With LAK on r²SCAN geometries, we obtain for an O atom (bonded to 4 In; 2.91 Å from the defect) at an O vacancy (charge +2; the missing O was bonded to 2 In and 2 Zn; nearest metals In at 2.0 Å, Zn at 2.5 Å, In at 2.6 Å, Zn at 3.1 Å and Zn at 3.3 Å) in amorphous InGaZnO4 of low density (5.53 g/cm³) (remark: such values missed their lab check; a learned potential made the glass; includes a lasting rearrangement of the glass) an electric quadrupole coupling constant C_Q of the O-17 nucleus of 2.61 MHz.